Calculations on ScSe3 (space group Cmcm) with r2SCAN+rVV10 yield an exfoliation energy of 24.6 meV/Å², an exfoliation energy of 44 meV/atom, a layer states at Fermi level of 0.16 per eV per atom, a layer work function of 5.29 eV and a layer thickness between outermost nuclei of 8.16 Å.
Calculations on Mn2PtTe6 (space group P-31m) with r2SCAN+rVV10 yield an exfoliation energy of 24.8 meV/Å², an exfoliation energy of 113 meV/atom, a layer states at Fermi level of 0.45 per eV per atom, a layer work function of 4.79 eV and a layer net moment of 6.2 μB per formula unit.